Calculated properties

According to r2SCAN+rVV10, monoclinic C12H10CoN6O6 in P21/c, No. 14 has a monolayer electron affinity of 3.34 eV, a net magnetic moment of the monolayer of 3 μB per formula unit, a layer thickness z_max − z_min from atomic coordinates of 4.71 angstrom, an interlayer distance in the bulk crystal of 4.87 angstrom and a closest atomic contact between neighboring layers of 1.72 angstrom.